Computed values

Ni3Bi2S2 in C2/m
functional: r²SCAN
formation energy: -0.32 eV per atom

Pb2CdF6 in P-3m1
functional: r²SCAN
volume: 15.9 Å³ per atom

Al1 Ba1 Ge1 (0001) surface in P-6m2
functional: r2SCAN+rVV10
surface energy: 0.93 J/m²

KTlCo2O4 in I-4
functional: r2SCAN+U
largest atomic moment: 2.74 μB
magnetisation: 0.00 T
lead of parallel spins over the best other order: -304.9 meV per magnetic atom

Ni5 Sc3 in Cmmm
functional: r²SCAN
formation energy: -0.36 eV per atom

B6 Ni12 Tb1 (11-23) surface in R-3m, spin polarization neglected
functional: r²SCAN
surface energy: 2.33 J/m²

Mg1 Mo3 Na4 O12 in Ia-3
functional: r²SCAN
density: 3.67 g/cm³
energy above competing phases: 13 meV/atom
cohesive energy: 5.15 eV/atom

Ba1 Pt2 in P6/mmm
functional: PBE
energy above competing phases: 21 meV/atom